{"compound": "ordered TiI2.5Br0.5", "space_group": "Amm2, No. 38", "system": "+3% biaxial strain in the (001) plane", "method": "r2SCAN+D3(BJ)", "volume [A^3/atom]": 36.3}